Calculated properties

Q: What does r²SCAN+rVV10 give for the etch step *WOCl2 + *Cl → WOCl3(g) (the W is an adatom, and takes Cl from the terrace) on W(110) with 0.9 Cl/nm² on the terrace (lateral cell area of 1.13 nm²) (remark: not checked against measurements; a higher saddle may lie on the way)?
A: The activation barrier is 1.14 eV and the reverse reaction barrier with the products still adsorbed is 0.16 eV.

Q: What does HSE06-D3(BJ)//r²SCAN+rVV10 give for the reaction O-H* + O-Co(C5H5)* → (O)2Co* + CpH (later ligand exchange; following O-H* + CoCp2 → O-Co(C5H5)* + CpH; the grafted Co is bonded to one O and one OH of the surface) on a-SiO2 with 4.1 OH/nm² (1.45 nm² slab cell) (remark: r2SCAN+rVV10 missed its lab check on barriers; a spin crossing wasn't calculated; one patch of a glass that a learned potential made)?
A: The activation barrier is 0.75 eV, the reverse activation barrier measured from the adsorbed final state is 0.45 eV and the energetic span δE, max(Ej − Ei) with state j after state i, desorption included is 1.47 eV.

Q: What does HSE06-D3(BJ)//r²SCAN+rVV10 give for the reaction BuSH → SBu* + H* (by S-H scission; BuSH = butanethiol) on a-HfO2 (6.7 OH/nm²) (lateral cell area: 1.19 nm²) (remark: r2SCAN+rVV10 missed its lab check on barriers; one patch of a glass that a learned potential made)?
A: The activation barrier from the adsorbed state is 0.31 eV and the transition-state energy relative to the separated reactants is -0.96 eV.

Task: estimate the rev-vdW-DF2//r²SCAN+rVV10 result for the etch step CHF3(g) → CHF (on 1 O) + 2 F (each on 1 Ir) (CHF3 breaking its C-F bond) on bare IrO2(110) surface (lateral cell area of 1.20 nm²) (remark: not checked against measurements; a lower path may exist; a structure isn't fully relaxed).
Answer: activation energy from the adsorbed state 1.16 eV, transition-state energy relative to the separated reactants 0.56 eV and overall activation barrier (maximum energy increase from any state to a subsequent one) 1.16 eV